Computed values

Formula	Symmetry	Method	Result
Fe₂GeO₅	P2/m	DFT-HSE06	calculated direct gap E_g^dir 2.92 eV; mass density 4.47 g/cm³; formation energy ΔE_cp relative to the most competing phases 88 meV atom⁻¹
TiRuS₃	Pc	r²SCAN+rVV10	calculated direct gap E_g^dir 0.60 eV